First-principles data

Formula & Symmetry & Case & Method & Remark & Result \\
\hline
Cu1 Ni1 Ru2 & R3̄m, #166 & - & GGA-PBE & without LO-TO splitting & top zone-centre optical mode 245 cm-1 \\
Ge4CSi3 & P3m1 & - & GGA-PBE & - & average volume per atom 19.4 Å³/atom \\
Cu1 Ga1 S2(100) surface & Pmn2₁, #31 & 7.5 Å film & GGA-PBE & - & surface energy per unit area 0.28 J/m² \\
Ni3 Te2(010) surface & P2₁/m, #11 & 5.6 Å film & GGA-PBEsol & - & WF 4.63 eV \\
Bi1 Sb1 Se1 Te2 & - & neutral Se-on-Sb antisite (Se_{Sb}) in a sheet, 20-atom cell, from the pure elements & SevenNet-0 (machine-learned potential) & - & defect formation energy 0.72 eV \\
C4 Nb1 Ta3 & Pm3̄m, #221 & Hf substitutional on Nb (Hf_{Nb}), 1 in 4 & LDA & doubtful: it includes the strain energy of another functional's geometry & substitutional energy -0.85 eV \\
ZrTiS2Se2 & P3m1 & As substituting for Se (next to 3 Zr), under -3% of biaxial strain in the (0001) plane, 25% As & PBE+D3(BJ) & - & calculated E_LUMO − E_HOMO 0.000 eV \\
Cd2 Hg2 S5 Zn1 & Imm2, #44 & - & PET-OMat-S (machine-learned potential) & - & Voigt–Reuss–Hill shear modulus 18.68 GPa; VRH Young's modulus 50.27 GPa; Poisson's ratio (Voigt–Reuss–Hill average) 0.346; longitudinal sound velocity vl (polycrystalline) 3.756 km s⁻¹; speed of sound (shear waves, polycrystal) 1.823 km s⁻¹; θD^el 208.1 K \\
BN & - & Ge substituting for N in a sheet, 1 in 16 & GGA-PBEsol & - & net magnetic moment of the simulation cell (spin only) 1 μ_B; largest atomic spin magnetic moment 0.191 μ_B \\
AuIn2 & Fm-3m & (110) surface, 11.5 Å film & PET-OMAD-S (machine-learned potential) & - & surface energy per unit area 0.70 J/m² \\
HfTaB4 & Immm & - & PET-OMat-S (machine-learned potential) & - & K0 268 GPa \\
As2 Bi3 Ge3 Sb1 Se12 & - & 2D sheet & HSE & doubtful & electron affinity 4.59 eV \\